DFT results

Formula	Space group	Case	Method	Remark	Result
B-Ta₂O₅	-	Sb-for-Ta substitution	hybrid DFT (HSE06)	a charge may not be stable; the carriers may be the host's own	most positive stable charge 2 e
Si₂ON₂	Cmc2₁	Gd-for-Si substitution	DD-RSH-CAM	this method missed its lab check	most positive stable charge 3 e; lowest stable defect charge state -1 e
2H-WSe₂	-	F at an interstitial site	hybrid DFT (HSE06)	a lower state may be missing; this method missed its lab check	most positive stable charge 0.00 e; lowest stable defect charge state -1 e
zinc-blende BP	F-43m	H on P's site	DD-RSH-CAM	a charge may not be stable	most positive stable charge 2 e
zinc-blende GaP	F-43m	interstitial Fe	hybrid DFT (HSE06)	a lower state may be missing; this method missed its lab check	most positive stable charge 2 e; lowest stable defect charge state 0.00 e
Ge₄Se₃S	P-1	As-for-Ge substitution, an ordered alloy, on the 2i site with 1 S + 2 Se neighbours at a mean 2.53 Å	r²SCAN+rVV10 with HSE06 band edges	this method missed its lab check	most positive stable charge 1 e; lowest stable defect charge state -1 e
B4C	Cm	interstitial Fe	r²SCAN with HSE06 band edges	a lower state may be missing	most positive stable charge 2 e; lowest stable defect charge state -2 e
monoclinic As₂Se₃	-	Hf-for-As substitution, on the 4e site with 3 Se neighbours at a mean 2.42 Å	hybrid DFT (HSE06)	this method missed its lab check	most positive stable charge 1 e
rutile TiO₂	-	Ce-for-Ti substitution	r²SCAN with HSE06 band edges	a further charge may be stable; not checked against measurements	most positive stable charge 2 e; lowest stable defect charge state 0.00 e
wurtzite CdS	P63mc	Zr on Cd's site	hybrid DFT (HSE06)	a further charge may be stable	most positive stable charge 2 e; lowest stable defect charge state 0.00 e
ceria (CeO₂)	-	B-for-Ce substitution	hybrid DFT (HSE06)	not checked against measurements	most positive stable charge 3 e; lowest stable defect charge state -1 e
zinc-blende AlAs	F-43m	B on As's site	DD-RSH-CAM	a further charge may be stable	most positive stable charge 0.00 e; lowest stable defect charge state -2 e
Ge	-	substitutional Cd dopant	DD-RSH-CAM	a further charge may be stable; this method missed its lab check	most positive stable charge 0.00 e
indium antimonide (InSb)	-	Mo-for-In substitution	hybrid DFT (HSE06)	this method missed its lab check	most positive stable charge 1 e; lowest stable defect charge state 0.00 e
zinc-blende GaSb	F-43m	Si on Ga's site	r²SCAN+rVV10 with HSE06 band edges	this method missed its lab check	most positive stable charge 1 e; lowest stable defect charge state 0.00 e
cubic La₂O₃	Ia-3	Bi-for-La substitution, on the 8a site with 6 O neighbours at a mean 2.45 Å	r²SCAN with HSE06 band edges	-	most positive stable charge 2 e; lowest stable defect charge state -2 e